CsKAl2F8 (P-4m2), 2 + 2 superlattice; rSCAN; calculated electronic band gap 7.47 eV
Hf2SnSiO8 (I-4m2); HSE06@PBE; calculated electronic band gap 5.33 eV